K3As (Fm-3m) (+2% biaxial strain in the (110) plane) was studied in GW (G0W0@PBEsol), where its calculated band-gap energy equals 1.12 eV. hcp scandium (P6_3/mmc, #194) (at a pressure of 3 GPa) was studied in r2SCAN, where its calculated band-gap energy equals 0.00 eV. In the lab, Sc (P63/mmc) at ambient pressure shows a band gap of 0 eV (a metal, no gap). Within HSE06@PBE, GeBi2Sb2Se7 (P-3m1, #164) (remark: doubtful: the step to a band edge, which was taken from another method's bands, may not hold here) is found to have a calculated band-gap energy of 0.26 eV. Within r2SCAN+rVV10, CdMn3S4 (P-3m1, #164) (at a pressure of 1.5 GPa) is found to have a calculated band-gap energy of 0.90 eV. Within HSE03, Al4In7GaN12 (P3m1, #156) is found to have a calculated band-gap energy of 1.36 eV. Within LDA, Co3NiSi8 (Pm-3m, #221) is found to have a calculated band-gap energy of 0.00 eV. MnCoOS (Cm, #8) (-2% [010] uniaxial strain) was studied in PBE, where its calculated band-gap energy equals 0.00 eV. ordered Sn0.25Si0.75O2 (Cmmm, #65) was studied in GW (G0W0@PBE), where its calculated band-gap energy equals 5.77 eV.